Ca$_4$Sb$_2$N (1 0 0) [I4/mmm], d$_{slab}$ = 11.8 Å / LDA / density of states within about 0.2 eV of the Fermi level 0.571 states/eV per atom
Cr$_2$W$_3$V$_3$ (0 1 0) [Immm], d$_{slab}$ = 8.5 Å / PBEsol (remark: doubtful) / density of states within about 0.2 eV of the Fermi level 0.833 states/eV per atom
Rh2NiGa3 [P4/mmm] / PBEsol / density of states within about 0.2 eV of the Fermi level 0.505 states/eV per atom / shear modulus (Hill average) 45.42 GPa / Young's modulus (Hill average) 126.5 GPa / elastic constant C11 241.9 GPa / elastic constant C12 150.4 GPa / elastic constant C13 190.9 GPa
Zn$_4$Pd$_3$Mg$_2$ (0 1 0) [C2/m], d$_{slab}$ = 7.8 Å / PBEsol / density of states within about 0.2 eV of the Fermi level 0.351 states/eV per atom
AuPdZr$_4$ (1 1 0) [P4/mmm], d$_{slab}$ = 7.0 Å / HSE06 / density of states within about 0.2 eV of the Fermi level 0.983 states/eV per atom
CuIr$_8$ (1 0 0) [I4/mmm], d$_{slab}$ = 4.0 Å / HISS / density of states within about 0.2 eV of the Fermi level 0.701 states/eV per atom
RuMo$_2$TiN$_4$ [P$\bar{3}$m1] / r²SCAN / density of states within about 0.2 eV of the Fermi level 0.655 states/eV per atom
CuAg$_2$Mg, (100)-cut slab, ~10 Å slab cut parallel to {110} of the tetragonal parent structure, with Cd occupying the outermost Ag sites / vdW-DF / density of states within about 0.2 eV of the Fermi level 0.291 states/eV per atom
InAgAuY, (110)-cut slab, about 10 Å thick, with palladium in place of the outermost silver / r²SCAN / density of states within about 0.2 eV of the Fermi level 0.528 states/eV per atom
AuYSi (11$\bar{2}$0) [P$\bar{6}$m2], d$_{slab}$ = 10.7 Å / PBEsol / density of states within about 0.2 eV of the Fermi level 0.617 states/eV per atom
AlCu$_2$Ti (1 1 0) [Fm$\bar{3}$m], d$_{slab}$ = 6.3 Å / PBEsol / density of states within about 0.2 eV of the Fermi level 0.839 states/eV per atom
Cu$_2$MnMgS$_4$ (1 0 0) [I$\bar{4}$2m], d$_{slab}$ = 13.3 Å / HSE06 / density of states within about 0.2 eV of the Fermi level 0.184 states/eV per atom / spin polarisation near the Fermi level 100 % / largest spin moment on one atom 4.268 μB